With DFT (PBEsol), we obtain for a random distribution of silicon vacancies in Si₂V (space group P6₂22) (12.2 per 100 lattice sites, i.e. 18% of the Si sublattice, ferromagnetic initialization) (remark: the lattice partly rebuilt itself on relaxing; a cell changed shape, which a film might not allow) a shortest V–V distance of 2.36 Å, a d_min(V–Si) of 2.28 Å and a shortest Si–Si distance of 2.29 Å.